DFT results

Q: What does r2SCAN give for a (1 0 1)-oriented surface of tantalum trialuminide (space group I4/mmm) (D0_22 structure, 17.5 Å slab relaxed in a 1×1 surface cell, cleaved between planes 0.87 Å apart, Al-terminated on both sides, one face, outermost Al atom) (remark: r2SCAN probably overstates the clean faces' magnetism)?
A: The shortest aluminum–aluminum separation, lesser of 2 distinct values is 2.644 Å, the d_min(Al-Al), higher of 2 distinct values is 2.712 Å, the μ_min of 2 distinct atomic magnetic moments is 0.02 Bohr magnetons and the local magnetic moment, greater of 2 distinct values is 0.09 Bohr magnetons.